DFT results

Formula; Space group; Theory; Result
Rb2Np2ZrS6; C2/m; hybrid DFT (HSE06); theoretical bandgap energy 1.14 eV
SrCa2WN4; Pmn21; DFT (r2SCAN); "convex hull distance ΔE_hull 18 meV/atom; E_coh 5.37 eV atom⁻¹; ρ_calc 4.83 g/cm³; SOC-corrected formation energy -1.229 eV atom⁻¹"
triclinic Ni₃RhPd; P-1; DFT (r2SCAN); "stiffness matrix element C44 88.9 GPa; stiffness matrix element C55 95.9 GPa; stiffness matrix element C66 75.9 GPa; stiffness matrix element C14 9.4 GPa; stiffness matrix element C15 0.6 GPa; stiffness matrix element C16 34.7 GPa"
cubic chromia; Ia-3; r²SCAN+U; "stiffness matrix element C11 353 GPa; stiffness matrix element C12 152 GPa; stiffness matrix element C44 127 GPa"